Computed values

crystal & symmetry & method & volume [Å^3/atom] \\
\hline
orthorhombic titanium tin carbide Ti3SnC & Cmcm, No. 63 & r2SCAN & 15.4 \\
tetragonal silver vanadium nitride AgVN2 & I-42d, No. 122 & r2SCAN & 12.9 \\
LuBi15Zr16O56 & R-3m & r2SCAN & 14.2 \\
perovskite BaZrS3 & Pnma & r2SCAN & 25.1 \\